Simulation summary

the bcc Mo Σ7(321)[-111] symmetric tilt GB with S solute (interstitial, 2.69 solute atoms per nm²) was studied in r²SCAN, where its shortest S-Mo distance equals 2.35 Å, its Bader charge of the S solute equals -1.22 e and its expansion normal to the boundary, relative to the clean one equals 0.31 Å.